DFT results

With hybrid DFT (HSE06), we obtain for MoS3 (Imma) (-2% biaxial strain parallel to (001)) a mean atomic volume of 18.7 A^3/atom.
Calculations on C2NO3Y6 (C2/m) (at 2 GPa) with DFT (r2SCAN) yield a unit-cell parameter a of 6.012 Å, a unit-cell edge length b of 10.42 Å, a unit-cell parameter c of 5.985 Å, a volumetric mass density of 5.825 g cm⁻³, a mean distance to the closest neighbouring atom of 2.436 Å and a smallest first-neighbour distance of oxygen of 2.474 Å.
With hybrid DFT (HSE06), we obtain for LaNS2Sc2 (P-3m1) an elastic stiffness constant C33 of 208.2 GPa, an elastic stiffness constant C44 of 93.13 GPa, an isotropic Poisson ratio (VRH) of 0.250, a polycrystalline longitudinal sound velocity of 6.567 km s⁻¹, a S-wave velocity of the polycrystalline material of 3.793 km s⁻¹ and a θ_D from elastic constants of 484.8 K.
With hybrid DFT (HSE06), we obtain for Ba3Cd3SbAs2H3 (R3) a calculated smallest direct gap of 1.721 eV.